Simulation summary

Task: estimate the DFT (r2SCAN) result for RbHfZr4O2N4 [P-6m2].
Answer: total magnetic moment per atom 0.00 μB per atom